According to DFT (r2SCAN), ordered Sn₀.₅Ge₀.₅ (I4̄m2, No. 119) (+2.4% (001) biaxial strain, out-of-plane dimension fixed) has a mean NN distance of 2.664 angstrom, a shortest Ge–neighbor distance in the first coordination shell of 2.591 angstrom and a distance from germanium to the furthest atom in its first coordination sphere of 2.694 angstrom.

At the DFT (PBEsol) level, GeSi₅C₆ (P3m1, No. 156) (fixed SnSi₅C₆ cell) shows a mean NN distance of 1.931 angstrom and an average nearest-neighbor distance at the 4-coordinate Ge site of 1.978 angstrom.

At the DFT (PBE) level, SnSi6C7 (R3m) (+3% uniaxial strain along [11-20], other dimensions held) shows a mean NN distance of 1.913 angstrom, a shortest C–neighbor distance in the first coordination shell of 1.857 angstrom and a distance from carbon to the furthest atom in its first coordination sphere of 2.072 angstrom.

According to DFT (PBEsol), ordered Cd₀.₂₅Zn₀.₇₅Se (P4̄3m, No. 215) (+1.6% (001) biaxial strain, out-of-plane dimension fixed) has a mean NN distance of 2.499 angstrom, a shortest Cd–neighbor distance in the first coordination shell of 2.630 angstrom and a distance from cadmium to the furthest atom in its first coordination sphere of 2.630 angstrom.

At the DFT (PBEsol) level, ScCoSi (Pnma, No. 62) (uniaxial [100] strain of -2.25%, laterally clamped) shows a mean NN distance of 2.407 angstrom, a shortest Sc–neighbor distance in the first coordination shell of 2.663 angstrom and a distance from scandium to the furthest atom in its first coordination sphere of 3.276 angstrom.

At the DFT (PBE) level, Mo4FeCoB4 (P4/m) (+2% biaxial strain in the (110) plane, other dimensions held) shows a mean NN distance of 2.141 angstrom, a shortest Co–neighbor distance in the first coordination shell of 2.292 angstrom and a distance from cobalt to the furthest atom in its first coordination sphere of 2.321 angstrom.

According to DFT (PBEsol), Ga₃As₂Sb (Imm2, No. 44) (fixed In₃As₂Sb cell) has a mean NN distance of 2.654 angstrom and an average nearest-neighbor distance at the 4-coordinate Ga site of 2.701 angstrom.

At the DFT (PBE) level, Zr₂HfCN₂ (P3m1, No. 156) (fixed Ti₂HfCN₂ cell) shows a mean NN distance of 2.186 angstrom and an average nearest-neighbor distance at the 6-coordinate Zr site of 2.199 angstrom.